Task: estimate the HISS result for a nitrogen dangling bond with two Al neighbours and one Ga neighbour plus an added F atom, near the interface of Si$_3$N$_4$ grown on the polar faces of Al$_{0.25}$Ga$_{0.75}$N (1.0 Å into the Al0.25Ga0.75N from interface 2, the N face, (000-1), of Al0.25Ga0.75N against Si3N4) (remark: one site in one model; a lower structure may be missing; the passivant doesn't stay bonded at the defect; the defect moves or rebonds away from this site; its depth differs with its charge; the same calculation in HSE06 missed its lab check).
Answer: -1/-2 CTL relative to the Al$_{0.25}$Ga$_{0.75}$N VBM 2.51 eV

Q: What does r2SCAN on r2SCAN+rVV10 geometries give for a C atom (bonded to H and 2 C, and to 2 Ta of the surface; one of 5 alike) of intact adsorbed aniline on pristine tantalum (110) substrate (coverage 0.81 per nm²)?
A: The ground-state partial charge on C from Bader analysis is -0.25 e, the atoms-in-molecules (AIM) charge on C with the core vacancy present and its charge counted is -1.32 e, the adsorbate Bader electron gain in the core-hole state (overstates charge transfer) is 0.79 and the range of initial-state C 1s core-level shifts among like atoms (max − min) is 0.17 eV.

Task: estimate the HISS result for Si on C's site near the interface of Al2O3 on 4H-SiC(0001) (5.8 Å into the 4H-SiC from interface 2, the C face, (000-1), of 4H-SiC against Al2O3, at a site bonded to 4 Si, Fermi level at the VBM of 4H-SiC, against Si and graphite) (remark: one site in one model; not checked against measurements).
Answer: defect formation energy in charge state +2 3.75 eV, defect formation energy in charge state +1 3.55 eV and defect formation energy in charge state 0 4.01 eV

Task: estimate the r2SCAN+rVV10 result for the band of the torsion of OH bonded to B (mixed with the skeletal bend at B bonded to three O; the lower in wavenumber of 2 such; 2 modes per cell) at the reacting site before the step B-O-H* + Hf(NMe2)4 → B-O-Hf(NMe2)3* + HNMe2 (earlier: BCl3 binds at O-H and loses Cl as HCl, then H2O replaces the grafted group's Cl with OH, releasing HCl (twice)) on α-cristobalite SiO$_2$(101) surface with 4.9 single silanol groups per nm² (1.6 nm² cell) (remark: less sure, as it couples to atoms that were held).
Answer: assigned motion's contribution to the vibrational band 52 %

Task: estimate the PBEsol on HSE06 geometries result for the $\mathrm{Sc_{Si}}$ defect in sinoite (disilicon dinitride oxide) (charge +1, spin 1, about C1 symmetry, nucleus: Si with 1 O at 1.61 Å and 3 N at 1.71 to 1.75 Å, 1.75 Å from the atom with the most spin) (remark: the isotropic part lacks core polarization).
Answer: Fermi-contact hyperfine coupling a for silicon-29 10.6 MHz and axial component b of the ²⁹Si hyperfine tensor (A∥ = a + 2b) -0.07 MHz

Q: What does RPBE give for Ti adatom at a close-packed Ir(100) step?
A: The E(step foot) − E(terrace) is -0.294 eV.

Q: What does RPBE//r2SCAN+rVV10 give for GaAs(110) slab, initially bare, with F surface coverage of 4.4 atoms per square nanometre (1.35 nm² cell) (remark: a rebuilt layer, which a real surface needn't reach; r2SCAN+rVV10 missed its lab check on level shifts)?
A: The vacuum level offset between the modified and unmodified surfaces (modified minus unmodified), referenced to the bulk-like region of the slab is 0.89 eV.

Task: estimate the r2SCAN on r2SCAN+rVV10 geometries result for a free-standing (100) film of 6 cation layers cut from rutile (P42/mnm) TiO2 (2×2 cell, with 5 HF taken up on each face per 54 Å² cell) (remark: not checked against measurements; these methods wrongly put other TiO2 phases below rutile).
Answer: relative energy (bulk P42/mnm rutile plus free HF at 0 K taken as zero) -264.9 meV per cation

Task: estimate the r2SCAN-D4//ωB97X-D3(BJ) result for the gas-phase dissociation Hf(NMe2)3(OSiH3) → Hf(NMe2)3 + SiH3O (remark: not checked against measurements).
Answer: BDE at 0 K 5.96 eV

Q: What does r2SCAN give for a Ga atom (bonded to 4 O; 3.80 Å from the defect) at an O vacancy holding two H (charge +2; as one H on metal and a hydroxyl; the missing O was bonded to 4 Zn; nearest metals Zn at 1.9 Å, Zn at 1.9 Å, Zn at 2.0 Å, Zn at 2.0 Å and Ga at 3.6 Å) in amorphous multicomponent oxide with In, Ga and Zn cations in a mole ratio of 5:1:6 (remark: not checked against measurements; a learned potential made the glass; without the cell's charged background, about 0.2 eV higher per unit of positive charge; with the core hole its sign may differ)?
A: The initial-state Ga 1s core-level binding energy shift relative to the Ga average in the defect-free film is 0.49 eV and the initial-state Ga 1s core-level binding energy shift relative to the same atom in the defect-free structure is 0.10 eV.

Q: What does r2SCAN with a full core hole give for an O atom (neighbours Zn at 1.99 Å (which has 4 O), Zn at 2.00 Å (4 O), Zn at 2.07 Å (4 O), In at 2.33 Å (6 O), In at 2.34 Å (6 O)) in amorphous indium zinc oxide with an atomic In:Zn ratio of 1:5 (defect-free, quenched sample 5, 1 eV broadening, energy scale calibrated to ZnO's measured peak) (remark: such values missed their lab check; a learned potential made the glass)?
A: The onset energy of the oxygen K-edge NEXAFS spectrum at the 0.25 Mb level is 532.20 eV, the intensity-weighted mean energy of the O K-edge absorption (528–548 eV) is 538.23 eV, the O K-edge XANES peak energy (peak 1 of 4) is 533.8 eV, the O K-edge absorption peak energy (2nd of 4 peaks) is 535.8 eV, the hν at O K-edge XAS peak 3 of 4 is 537.7 eV and the 4th peak energy in O K-XANES (of 4 peaks) is 544.9 eV.

Q: What does r2SCAN ΔSCF on r2SCAN+rVV10 geometries give for a C atom (bonded to 2 H, N and C; C-N 1.50 Å, C-C 1.52 Å) of intact adsorbed Hf(NEtMe)4 on bare β-Si3N4(0001) (coverage 0.67 per nm²) (remark: its lab check passed, but had no case like this; the surface is metastable, as it has a lower form; partly dissociated, with a bond stretched by over 18%)?
A: The C 1s BE (vs. E$_{vac}$ of the adsorbate-free surface, one-point calibration to experiment) is 290.63 eV.

Q: What does HSE06 give for C on O's site next to Zr on Al's site in α-Al2O3 (space group R-3c) (in its lowest form at each charge) (remark: the supercell may bias an open shell's anisotropy; not checked against measurements)?
A: The lowest eigenvalue of the elastic dipole tensor in charge state 0 (positive for lattice expansion) is 19.7 eV, the P$_2$ (q = 0), elastic dipole tensor eigenvalue with P$_1$ ≤ P$_2$ ≤ P$_3$ (positive for expansion) is 25.4 eV and the maximum eigenvalue of the elastic dipole tensor P$_{ij}$ for q = 0 (positive = expansive) is 30.2 eV.

Q: What does r2SCAN give for an In atom (bonded to 5 O; 3.20 Å from the defect) at interstitial H (charge -1; as a hydroxyl; nearest metals Ga at 2.5 Å, In at 2.6 Å, In at 2.7 Å, In at 3.0 Å and In at 3.2 Å) in amorphous In-Ga-Zn oxide (In:Ga:Zn = 2:3:1) (remark: not checked against measurements; a learned potential made the glass; it may ionize in a larger cell; metals trap two of the electrons, and in HSE06 such forms are almost never as stable as charge +1; without the cell's charged background, about 0.2 eV higher per unit of positive charge; with the core hole its sign may differ)?
A: The initial-state In 1s core-level binding energy shift relative to the In average in the defect-free film is -0.26 eV and the initial-state In 1s core-level binding energy shift relative to the same atom in the defect-free structure is -0.04 eV.

Q: What does DLPNO-CCSD(T)/CBS//B3LYP-D4 plus ωB97M-V/SMD solvation give for HF-induced Ge-Ge bond breaking in GeH$_2$(GeH$_3$)-GeH$_3$ (a germanium cluster model) in water (no further explicit waters, etchant at 1 mol/L, direct path with no adduct) (remark: this method missed its lab check; ωB97M-V's barriers for Ge and SiGe are far above those from measured etch rates)?
A: The Δ‡G at 25 °C (greatest increase from the reactants or any preceding local minimum) is 208.9 kJ/mol and the log10 of the Eyring rate constant per bond (s⁻¹) at 25 °C and 1 M etchant is -23.8.

Q: What does HSE06 give for the $\mathrm{H_{i}}$–$\mathrm{W_{Hf}}$ pair in HZO (HfZrO$_4$) (space group Pc, #7) (net spin 1 μB at charge -2 and 0 μB at charge -3, in a metastable form at charge -2) (remark: the host also self-traps holes; such values missed their lab check)?
A: The photoluminescence linewidth at 0 K for recombination of a valence-band hole with the defect in charge state -3 is 0.47 eV.